DFT results

Formula; Space group; Theory; Result
tetragonal CuFePtNi3 intermetallic; P4mm, tetragonal; r²SCAN; "average DOS within approximately ±0.4 eV of the Fermi level 0.891 states/eV per atom; spin polarisation near the Fermi level -61.55 %; highest Γ-point phonon frequency of the simulation cell 282.6 cm^-1; largest on-site spin moment 3.148 Bohr magnetons"
Ti2Nb4Ni5Ru; I4mm; PBEsol; "average DOS within approximately ±0.4 eV of the Fermi level 0.937 states/eV per atom; shear modulus (VRH average) 58.92 GPa; modulus of elasticity (Hill average) 161.3 GPa; highest Γ-point phonon frequency of the simulation cell 339.0 cm^-1; Poisson's ratio from the Hill-averaged bulk and shear moduli 0.369; polycrystalline longitudinal elastic wave velocity v_l 5.728 km/s"